First-principles data

S substituting for Sb in Y3Cu3Sb4 (I-43d) (1 in 16) was studied in DFT-r2SCAN, where its computed widest DOS gap near the Fermi level E_F equals 0.471 eV and its computed HOMO-LUMO gap equals 0.000 eV.